Computed values

When P-4m2 AlGaAs2(100) [zincblende (110)] on I-42d CdSiAs2(110) is calculated with r²SCAN+rVV10 with HSE06 band edges, the valence-band offset (AlGaAs<sub>2</sub> minus CdSiAs<sub>2</sub>) is -0.0629 eV and the conduction-band offset (AlGaAs<sub>2</sub> minus CdSiAs<sub>2</sub>) is 0.233 eV.
We ran r²SCAN+rVV10 with HSE06 band edges on Fm-3m SrSe(100) grown on I4/mcm RbN<sub>3</sub>(112), lattice match 2 and found that its valence-band offset (SrSe minus RbN<sub>3</sub>) is 1.85 eV and its conduction-band offset (SrSe minus RbN<sub>3</sub>) is -0.769 eV.
When Fd-3m ZnGa<sub>2</sub>O<sub>4</sub>(100) grown on F-43m SiC(100), lattice match 2 is calculated with r²SCAN+rVV10 with HSE06 band edges, the valence-band offset (ZnGa<sub>2</sub>O<sub>4</sub> minus SiC) is -2.38 eV and the conduction-band offset (ZnGa<sub>2</sub>O<sub>4</sub> minus SiC) is -0.184 eV.
When F-43m ZnSe(100) grown on I-42d SiO<sub>2</sub>(110) is calculated with r²SCAN+rVV10 with HSE06 band edges, the valence-band offset (ZnSe minus SiO<sub>2</sub>) is 3.00 eV and the conduction-band offset (ZnSe minus SiO<sub>2</sub>) is -2.49 eV.
When F-43m BN(110) grown on I4/mmm Bi<sub>2</sub>O<sub>2</sub>Se(112) is calculated with r²SCAN+rVV10 with HSE06 band edges, the valence-band offset (BN minus Bi<sub>2</sub>O<sub>2</sub>Se) is -1.96 eV and the conduction-band offset (BN minus Bi<sub>2</sub>O<sub>2</sub>Se) is 2.88 eV.
We ran r²SCAN+rVV10 with HSE06 band edges on Fm-3m Mg<sub>2</sub>Ge(110) grown on I4<sub>1</sub>/a HfGeO<sub>4</sub>(112) and found that its valence-band offset (Mg<sub>2</sub>Ge minus HfGeO<sub>4</sub>) is 3.70 eV and its conduction-band offset (Mg<sub>2</sub>Ge minus HfGeO<sub>4</sub>) is -2.12 eV.
We ran r²SCAN+rVV10 with HSE06 band edges on C2/c Ta<sub>2</sub>O<sub>5</sub>(100) grown on R-3 CaSnO<sub>3</sub>(0001) and found that its valence-band offset (Ta<sub>2</sub>O<sub>5</sub> minus CaSnO<sub>3</sub>) is -0.704 eV and its conduction-band offset (Ta<sub>2</sub>O<sub>5</sub> minus CaSnO<sub>3</sub>) is -0.821 eV.
We ran r²SCAN+rVV10 with HSE06 band edges on Fm-3m NaCl(110) grown on Cc Cu<sub>2</sub>SiSe<sub>3</sub>(010) and found that its valence-band offset (NaCl minus Cu<sub>2</sub>SiSe<sub>3</sub>) is -4.10 eV and its conduction-band offset (NaCl minus Cu<sub>2</sub>SiSe<sub>3</sub>) is 1.17 eV.
We ran r²SCAN+rVV10 with HSE06 band edges on R-3m RbNdO<sub>2</sub>(0001) grown on Pnma SnSe(100) (remark: 4f levels left out) and found that its valence-band offset (RbNdO<sub>2</sub> minus SnSe) is 0.364 eV and its conduction-band offset (RbNdO<sub>2</sub> minus SnSe) is 4.17 eV.
When Fm-3m KCl(100) on R-3m RbSmSe2(0001) is calculated with r²SCAN+rVV10 with HSE06 band edges (remark: 4f levels left out), the valence-band offset (KCl minus RbSmSe<sub>2</sub>) is -4.04 eV and the conduction-band offset (KCl minus RbSmSe<sub>2</sub>) is 0.0411 eV.
When Fm-3m CaO(100) grown on I4/mmm CaO<sub>2</sub>(001) is calculated with r²SCAN+rVV10 with HSE06 band edges, the valence-band offset (CaO minus CaO<sub>2</sub>) is 0.591 eV and the conduction-band offset (CaO minus CaO<sub>2</sub>) is 0.793 eV.
We ran r²SCAN+rVV10 with HSE06 band edges on I4<sub>1</sub>/amd LuVO<sub>4</sub>(100) grown on Pnma Ca<sub>2</sub>GeO<sub>4</sub>(101) and found that its valence-band offset (LuVO<sub>4</sub> minus Ca<sub>2</sub>GeO<sub>4</sub>) is -0.443 eV and its conduction-band offset (LuVO<sub>4</sub> minus Ca<sub>2</sub>GeO<sub>4</sub>) is -1.47 eV.
We ran r²SCAN+rVV10 with HSE06 band edges on Fm-3m MgO(100) grown on F-43m GaSb(110) and found that its valence-band offset (MgO minus GaSb) is -2.03 eV and its conduction-band offset (MgO minus GaSb) is 4.05 eV.
When P6<sub>3</sub>mc CdBr<sub>2</sub>(0001) [4H polytype] grown on Fm-3m ThO<sub>2</sub>(111) is calculated with r²SCAN+rVV10 with HSE06 band edges, the valence-band offset (CdBr<sub>2</sub> minus ThO<sub>2</sub>) is -1.31 eV and the conduction-band offset (CdBr<sub>2</sub> minus ThO<sub>2</sub>) is -3.45 eV.
When I4<sub>1</sub>/amd TiO<sub>2</sub>(101) grown on P2<sub>1</sub>/m HfSe<sub>3</sub>(001) is calculated with r²SCAN+rVV10 with HSE06 band edges, the valence-band offset (TiO<sub>2</sub> minus HfSe<sub>3</sub>) is -2.60 eV and the conduction-band offset (TiO<sub>2</sub> minus HfSe<sub>3</sub>) is 0.163 eV.
We ran r²SCAN+rVV10 with HSE06 band edges on P6<sub>3</sub>mc GaN(10-10) grown on P6<sub>3</sub>22 CaTa<sub>4</sub>O<sub>11</sub>(10-12) and found that its valence-band offset (GaN minus CaTa<sub>4</sub>O<sub>11</sub>) is 1.20 eV and its conduction-band offset (GaN minus CaTa<sub>4</sub>O<sub>11</sub>) is -0.549 eV.
When I4<sub>1</sub>/amd YVO<sub>4</sub>(100) grown on Fm-3m HfO<sub>2</sub>(111) is calculated with r²SCAN+rVV10 with HSE06 band edges, the valence-band offset (YVO<sub>4</sub> minus HfO<sub>2</sub>) is -0.493 eV and the conduction-band offset (YVO<sub>4</sub> minus HfO<sub>2</sub>) is -1.47 eV.
We ran r²SCAN+rVV10 with HSE06 band edges on P4<sub>2</sub>/mnm MgF<sub>2</sub>(110) grown on Fm-3m HgF<sub>2</sub>(100), lattice match 2 and found that its valence-band offset (MgF<sub>2</sub> minus HgF<sub>2</sub>) is -1.32 eV and its conduction-band offset (MgF<sub>2</sub> minus HgF<sub>2</sub>) is 5.83 eV.
When Fm-3m RbF(100) on Pa-3 MgSe2(100) is calculated with r²SCAN+rVV10 with HSE06 band edges, the valence-band offset (RbF minus MgSe<sub>2</sub>) is -2.11 eV and the conduction-band offset (RbF minus MgSe<sub>2</sub>) is 2.96 eV.
When R-3 CaSnO3(01-12) on Fd-3m Si(110) is calculated with r²SCAN+rVV10 with HSE06 band edges, the valence-band offset (CaSnO<sub>3</sub> minus Si) is -3.46 eV and the conduction-band offset (CaSnO<sub>3</sub> minus Si) is 0.228 eV.
When P-3m1 MgBr<sub>2</sub>(0001) grown on P-3m1 HfS<sub>2</sub>(0001) is calculated with r²SCAN+rVV10 with HSE06 band edges, the valence-band offset (MgBr<sub>2</sub> minus HfS<sub>2</sub>) is -1.07 eV and the conduction-band offset (MgBr<sub>2</sub> minus HfS<sub>2</sub>) is 2.54 eV.
When Fm-3m NaCl(110) grown on Fm-3m CdO(100) is calculated with r²SCAN+rVV10 with HSE06 band edges, the valence-band offset (NaCl minus CdO) is -2.00 eV and the conduction-band offset (NaCl minus CdO) is 3.81 eV.
When P6<sub>3</sub>/m Si<sub>3</sub>N<sub>4</sub>(11-20) grown on P4<sub>2</sub>/mnm MnO<sub>2</sub>(100) is calculated with r²SCAN+rVV10 with HSE06 band edges, the valence-band offset (Si<sub>3</sub>N<sub>4</sub> minus MnO<sub>2</sub>) is 0.990 eV and the conduction-band offset (Si<sub>3</sub>N<sub>4</sub> minus MnO<sub>2</sub>) is 5.01 eV.
We ran r²SCAN+rVV10 with HSE06 band edges on Pm-3m CsPbCl<sub>3</sub>(110) grown on Pnma CsPbBr<sub>3</sub>(010) and found that its valence-band offset (CsPbCl<sub>3</sub> minus CsPbBr<sub>3</sub>) is 0.206 eV and its conduction-band offset (CsPbCl<sub>3</sub> minus CsPbBr<sub>3</sub>) is 0.0908 eV.